K2Pt(IO3)6 [R-3]
functional: r²SCAN
mean Bader effective charge QB of K: 0.90 e
mean Bader effective charge QB of Pt: 1.71 e
mean Bader effective charge QB of I: 2.68 e
mean Bader effective charge QB of O: -1.09 e

La2Al3Sn3 [Pmmm]
functional: r²SCAN
number of 5s electrons per tin atom in filled states: 1.4
occupied Sn 5s band center relative to the Fermi level: -7.12 eV
number of 5p electrons per tin atom in filled states: 2.5
occupied Sn 5p band center relative to the Fermi level: -2.72 eV